Calculated properties

With r2SCAN meta-GGA, we obtain for Bi on Si's site next to C on Si's site in diamond cubic Si (Fd-3m) (charge -1, Cs but nearly C3v symmetry, atom: the defect's C, with 3 Si as neighbours) an on-site force constant along the stiffest axis (all other atoms fixed) of 21.3 eV/Å², a self-force constant along the middle principal axis with the rest of the lattice frozen of 19.9 eV/Å² and a lowest eigenvalue of the single-atom Hessian (all other atoms frozen) of 3.63 eV/Å².
Calculations on N on O's site next to N on O's site in α-Al2O3 (R-3c) (charge 0, C1 symmetry, atom: one of the defect's two N, with 1 N and 4 Al as neighbours) with r2SCAN meta-GGA yield an on-site force constant along the stiffest axis (all other atoms fixed) of 29.7 eV/Å², a self-force constant along the middle principal axis with the rest of the lattice frozen of 21.6 eV/Å² and a lowest eigenvalue of the single-atom Hessian (all other atoms frozen) of 11.5 eV/Å².
Calculations on Si_Hf-O_i in ZrHfO4 (Pc, monoclinic) (polar orthorhombic phase, Hf and Zr in alternate (001) planes, charge 0, C1 symmetry, atom: the defect's Si, with 6 O as neighbours) with r2SCAN meta-GGA (remark: the structure may be metastable in r2SCAN) yield an on-site force constant along the stiffest axis (all other atoms fixed) of 35.4 eV/Å², a self-force constant along the middle principal axis with the rest of the lattice frozen of 22.2 eV/Å² and a lowest eigenvalue of the single-atom Hessian (all other atoms frozen) of 15.9 eV/Å².
With r2SCAN meta-GGA, we obtain for Al on Si's site next to S on O's site in α-quartz SiO2 (P3221) (charge 0, C1 symmetry, atom: the defect's Al, with 3 O and 1 S as neighbours) an on-site force constant along the stiffest axis (all other atoms fixed) of 40.7 eV/Å², a self-force constant along the middle principal axis with the rest of the lattice frozen of 33.5 eV/Å² and a lowest eigenvalue of the single-atom Hessian (all other atoms frozen) of 10.5 eV/Å².
With r2SCAN meta-GGA, we obtain for N_i-N_i in monoclinic HfO2 (charge 0, C1 symmetry, atom: the other of the defect's two N, with 1 N and 4 Hf as neighbours) an on-site force constant along the stiffest axis (all other atoms fixed) of 116.8 eV/Å², a self-force constant along the middle principal axis with the rest of the lattice frozen of 11.3 eV/Å² and a lowest eigenvalue of the single-atom Hessian (all other atoms frozen) of 4.96 eV/Å².
With r2SCAN meta-GGA, we obtain for Li_Zn-N_O in ZnGaInO4 (P2/m, monoclinic) (Ga and Zn ordered in rows, charge +3, C1 symmetry, atom: the defect's Li, with 2 O, 1 N and 1 Ga as neighbours) (remark: further local modes may be missing) an on-site force constant along the stiffest axis (all other atoms fixed) of 11.0 eV/Å², a self-force constant along the middle principal axis with the rest of the lattice frozen of 8.88 eV/Å² and a lowest eigenvalue of the single-atom Hessian (all other atoms frozen) of 2.88 eV/Å².
With r2SCAN meta-GGA, we obtain for O_C-P_Si in 4H-SiC (4H polytype, charge +1, Cs symmetry, atom: the defect's O, with 3 Si as neighbours) an on-site force constant along the stiffest axis (all other atoms fixed) of 17.7 eV/Å², a self-force constant along the middle principal axis with the rest of the lattice frozen of 16.7 eV/Å² and a lowest eigenvalue of the single-atom Hessian (all other atoms frozen) of 11.1 eV/Å².
Calculations on Si on Zr's site next to interstitial H in monoclinic ZrO2 (P21/c) (charge -1, C1 symmetry, atom: the defect's Si, with 1 H, 3 O and 1 Zr as neighbours) with r2SCAN meta-GGA yield an on-site force constant along the stiffest axis (all other atoms fixed) of 50.1 eV/Å², a self-force constant along the middle principal axis with the rest of the lattice frozen of 42.1 eV/Å² and a lowest eigenvalue of the single-atom Hessian (all other atoms frozen) of 34.0 eV/Å².